Calculated properties

* (101) surface of α-cristobalite SiO2 with a single-silanol density of 4.9 nm⁻², C atom (in C12H16HfN; bonded to H, 2 C and Hf; one of 8 alike) of the adsorbed product of the step O-Hf(MeCp)2(OMe)* + NH3 → O-Hf(MeCp)2(NH2)* + MeOH (earlier: Hf(MeCp)2Me(OMe) binds at O-H and loses Me as CH4), coverage 0.61 per nm²: HSE06 ΔSCF on r2SCAN+rVV10 geometries (remark: its lab check passed, but had no case like this; the product may have lower forms) C 1s BE (vs. E_vac of the adsorbate-free surface, one-point calibration to experiment) 290.22 eV
* MgAl2O4 spinel [Fd-3m], As on O's site, with the pure elements as reservoirs: rev-vdW-DF2 with HSE06 band edges (remark: not checked against measurements) defect formation energy with EF halfway between the VBM and CBM 10.20 eV, favored charge state for the Fermi level at the gap center 1 e
* Pca2₁ ZrO2 with 6.25% Sb on cation sites, compensated by vacancies on 1.56% of O sites, stress-free, one quasi-random Zr30Sb2O63 cell, single domain, axis 1 the long one and 3 along the polarization as counted from fluorite: r2SCAN (remark: not checked against measurements) stress-form piezoelectric constant (e33) -1.20 C/m2, stress-form piezoelectric constant (e31) -1.78 C/m2, stress-form piezoelectric constant (e32) -1.63 C/m2, stress-form piezoelectric constant (e15) -0.33 C/m2, stress-form piezoelectric constant (e24) 0.70 C/m2
* gas-phase dissociative electron attachment e⁻ + GaH2(NEt2) → GaH2 + NEt2⁻: CCSD(T)//ωB97X-D3(BJ) (remark: not checked against measurements) Eth (thermochemical, 0 K) 2.80 eV
* dissociative attachment of a free electron to GeHFCl2 (gas phase, products GeHFCl⁻ and Cl): PBE0-D3(BJ)//ωB97X-D3(BJ) (remark: not checked against measurements) Eth (thermochemical, 0 K) 1.23 eV
* elementary step SiClOH* → SiOH* + Cl* on Si-terminated MoSi2(10-11) (hexagonal phase): RPBE//rev-vdW-DF2 (remark: not checked against measurements) reaction energy with each species adsorbed separately -0.26 eV
* amorphous Ga-Zn mixed oxide with a molar Ga-to-Zn ratio of 1:1, O atom (neighbours Ga at 1.90 Å (which has 4 O), Ga at 1.91 Å (3 O), Zn at 2.04 Å (4 O), Zn at 2.30 Å (5 O); 2.41 Å from the defect) at an O vacancy (charge +1; the missing O was bonded to 2 Ga and 1 Zn; nearest metals Ga at 1.6 Å, Zn at 2.6 Å, Ga at 2.7 Å, Ga at 3.1 Å and Zn at 3.2 Å): LAK on r2SCAN geometries (remark: a learned potential made the glass; this form is never the stable one in HSE06) l = 0 component of the spin population in the atom's PAW augmentation sphere 0.010 electrons, α minus β p-electron population in the atom's PAW sphere 0.055 electrons
* bare TiN(100), ordered monolayer of the thiol C2H6S (R-SH → RS* + ½ H2, R = ethyl), 3.74 molecules per nm², 1 per cell: r2SCAN+rVV10 on rev-vdW-DF2 geometries (remark: this kind of calculation missed its lab check; such changes were mostly too negative) coating-induced work function change 1.03 eV